A neutral Cu self-interstitial in YCu3P2 (space group No. 2) (24 atoms per supercell, pure elements as reference) was studied in PET-OMat-S (machine-learned potential), where its defect formation energy equals 1.92 eV.
a TiPdAu2(100) slab (space group No. 59) (film 9.4 angstroms in thickness) was studied in TM (remark: doubtful: it includes the strain energy of another functional's geometry), where its surface energy equals 1.74 J/m2.
S substituting for N (site 5 of 6) in BaWN3 (space group P1) (1 in 18) was studied in PET-OMAD-S (machine-learned potential), where its substitution energy equals 0.07 eV.
A substitutional Pd impurity at the Sn site in Ti2Sn (space group No. 194) (16.7% Pd-doped) was studied in mBEEF, where its density of states within about 0.4 eV of the Fermi level equals 1.003 states/eV per atom.
a K2IrCl2Br4(001) slab (space group No. 12) (film 17.5 angstroms in thickness) was studied in PBEsol, where its work function equals 5.79 eV.
Within r2SCAN, Ge2Sn2Se3Te (space group No. 38) is found to have a hole mass (harmonic mean over directions) of 0.145 m_e.
PtNiAl3 (space group No. 156) was studied in r2SCAN, where its energy of formation equals -0.86 eV/atom.
Within PBEsol, TiNiGeSi (space group No. 31) is found to have a volume of 13.5 Å³/atom.